1. bare, unpassivated NiSi(010) (space group No. 62, Pnma setting, b shortest), S atom (in OS; bonded to O, and to Si and Ni of the surface) of reacted SOCl2 (split into OS (on Ni and Si) and 2 × Cl (on Si)), adsorbed at an areal density of 0.89/nm²: r²SCAN+rVV10 (remark: the thin slab distorts; the surface is metastable, as it has a lower form; other products may be lower) S–O bond length 1.68 Å, r(S_ads–Si_surf) 2.28 Å, r(S_ads–Ni_surf) 2.39 Å, height above the topmost non-hydrogen atom of the adsorbate-free surface 1.6 Å
2. bare Cu(111), S atom (in OS; bonded to O, and to 2 Cu of the surface) of reacted SOCl2 (split into OS (on Cu) and 2 × Cl (on Cu)), coverage 1.14 per nm²: r²SCAN+rVV10 (remark: other products may be lower) S–O bond length 1.60 Å, r(S_ads–Cu_surf) 2.23 Å, height above the topmost non-hydrogen atom of the adsorbate-free surface 1.8 Å
3. bare Rh(111) slab, S atom (bonded to O and 2 Cl, and to Rh of the surface) of intact adsorbed SOCl2, adsorbed at an areal density of 1.01/nm²: r²SCAN+rVV10 (remark: at best metastable, as a reacted form is lower) S–O bond length 1.49 Å, d_min(S–Cl) 2.15 Å, largest bonded S–Cl distance 2.16 Å, r(S_ads–Rh_surf) 2.11 Å, height above the topmost non-hydrogen atom of the adsorbate-free surface 2.1 Å
4. bare RuAl (110) substrate, S atom (in OS; bonded to O, and to 2 Ru of the surface) of reacted SOCl2 (split into OS (on Al and Ru) and 2 × Cl (on Al and Ru)), adsorbed at an areal density of 1.00/nm²: r²SCAN+rVV10 (remark: other products may be lower) S–O bond length 1.72 Å, shortest S–Ru bond length to the surface 2.20 Å, length of the longest bond from sulfur to surface ruthenium 2.26 Å, height above the topmost non-hydrogen atom of the adsorbate-free surface 1.7 Å